When the aqueous reaction of HF with Si(NH2)2(OH)–NHSiH3 (a molecular model of silicon nitride) to cleave the Si–N linkage (associative attack at 1 molar etchant, with 4 more water molecules included explicitly) is calculated with PBE0-D3(BJ)/SMD//B3LYP-D4 (remark: this method missed its lab check; probably overstates the barrier, as another protonated group would leave first; ωB97M-V's Si-N barriers are far below those from measured etch rates), the free energy of activation ΔG_act (25 °C, max. rise from reactants or any prior minimum) is 51.0 kJ/mol and the log10(k_Eyring/s⁻¹) per bond at 25 °C with 1 mol/L etchant is 3.9.